Simulation summary

Within r2SCAN, NiAu2In3 (P3m1) is found to have an electronic density of states near the Fermi level (within about 0.2 eV) of 0.337 states/eV per atom.
Within PBEsol, the lead zirconium tantalum oxide Pb2ZrTaO6 (P4/mmm, tetragonal) (P = 8 GPa) is found to have an electronic density of states near the Fermi level (within about 0.2 eV) of 0.417 states/eV per atom.
Within AM05, the Hf-Mo-Co compound HfMoCo4 (F-43m, cubic) is found to have an electronic density of states near the Fermi level (within about 0.2 eV) of 1.588 states/eV per atom.
isoferroplatinum (Pt3Fe) was studied in r2SCAN (remark: not the ground state), where its electronic density of states near the Fermi level (within about 0.2 eV) equals 0.739 states/eV per atom, its average v_F equals 4.334 10⁵ m/s, its near-E_F spin polarization equals -24.55 % and its largest local magnetic moment (spin contribution) equals 3.478 Bohr magnetons. When Pt3Fe (Pm-3m) is measured, the ordered moment is 3.3 μB (Cu3Au type, for Fe, 0 K, saturation moment).
the Ti-Ir-Cu compound Ti2IrCu (P4/mmm, tetragonal) was studied in PBE, where its electronic density of states near the Fermi level (within about 0.2 eV) equals 0.919 states/eV per atom and its average v_F equals 2.078 10⁵ m/s.
the Rh-Ru-Al compound RhRu2Al6 (C2/m, monoclinic) (P = 15 GPa) was studied in LDA (remark: doubtful), where its electronic density of states near the Fermi level (within about 0.2 eV) equals 0.309 states/eV per atom.
LiCs2AsI6 (P4/mmm, tetragonal) ((001)-plane biaxial strain: +3%, cell clamped out of plane) was studied in PBE+D3(BJ), where its electronic density of states near the Fermi level (within about 0.2 eV) equals 0.392 states/eV per atom.
ordered Ta0.25Nb0.75N (P3m1, trigonal) was studied in r2SCAN, where its electronic density of states near the Fermi level (within about 0.2 eV) equals 0.252 states/eV per atom.
Within PBE, Eu3PBi (P-6m2, hexagonal) is found to have an electronic density of states near the Fermi level (within about 0.2 eV) of 1.220 states/eV per atom, a near-E_F spin polarization of 97.56 % and a largest local magnetic moment (spin contribution) of 6.758 Bohr magnetons.
Within MS2, the iron selenide FeSe2 (Pnnm, orthorhombic) (keeping the FeTe2 lattice) is found to have an electronic density of states near the Fermi level (within about 0.2 eV) of 0.470 states/eV per atom, a near-E_F spin polarization of 34.55 % and a largest local magnetic moment (spin contribution) of 2.084 Bohr magnetons.
TaMoSSe3 (P3m1) (+1% biaxial strain in the (0001) plane, other dimensions held) was studied in PBE, where its electronic density of states near the Fermi level (within about 0.2 eV) equals 0.440 states/eV per atom.
Within PBEsol, TaSiC2 (R3m) is found to have an electronic density of states near the Fermi level (within about 0.2 eV) of 0.365 states/eV per atom and an average v_F of 3.918 10⁵ m/s.
Within LDA, TaWS3Se (P3m1) is found to have an electronic density of states near the Fermi level (within about 0.2 eV) of 0.414 states/eV per atom.
Within r2SCAN, ordered W0.5Mo0.5N (Pmm2, orthorhombic) is found to have an electronic density of states near the Fermi level (within about 0.2 eV) of 0.519 states/eV per atom and an average v_F of 5.561 10⁵ m/s.
An atomically thin sheet of SnSeTe was studied in PW91, where its electronic density of states near the Fermi level (within about 0.2 eV) equals 0.630 states/eV per atom.
Hf2ZrTi2N5 (R3m) (+1.5% biaxial strain in the (0001) plane) was studied in LDA, where its electronic density of states near the Fermi level (within about 0.2 eV) equals 0.343 states/eV per atom, its strain energy per atom equals 7.410 meV/atom and its average in-plane stress (tensile positive) equals 7.473 GPa.
Within PBEsol, the silver telluride AgTe3 (Im-3m, cubic) (remark: doubtful) is found to have an electronic density of states near the Fermi level (within about 0.2 eV) of 0.388 states/eV per atom and an average v_F of 8.399 10⁵ m/s.
the Au-Sn-Bi compound AuSn2Bi2 (C222, orthorhombic) (keeping the AuSn2Sb2 lattice) was studied in r2SCAN+D3(BJ), where its electronic density of states near the Fermi level (within about 0.2 eV) equals 0.451 states/eV per atom.
the lanthanum iron cobalt silicide La2FeCoSi2 (P-4m2, tetragonal) (biaxial ε_∥ = -1%, (100) plane) was studied in r2SCAN, where its electronic density of states near the Fermi level (within about 0.2 eV) equals 0.488 states/eV per atom.
Within LDA, Ba3Ca3GaBiO2 (P-4m2) (remark: doubtful) is found to have an electronic density of states near the Fermi level (within about 0.2 eV) of 0.230 states/eV per atom.
Within LDA, ZrNb2MoN4 (P-3m1) is found to have an electronic density of states near the Fermi level (within about 0.2 eV) of 0.378 states/eV per atom.
Within PBEsol, the titanium nitride TiN (Fm-3m, cubic) (keeping the HfN lattice) is found to have an electronic density of states near the Fermi level (within about 0.2 eV) of 0.561 states/eV per atom and an average v_F of 5.684 10⁵ m/s.
Within rSCAN, ordered Zr0.2Ti0.8N (I4/m, tetragonal) is found to have an electronic density of states near the Fermi level (within about 0.2 eV) of 0.418 states/eV per atom.
the hafnium zirconium titanium nitride Hf2ZrTiN4 (P2/m, monoclinic) (biaxial ε_∥ = +2%, (001) plane) was studied in LAK, where its electronic density of states near the Fermi level (within about 0.2 eV) equals 0.389 states/eV per atom, its strain energy per atom equals 13.72 meV/atom and its average in-plane stress (tensile positive) equals 9.410 GPa.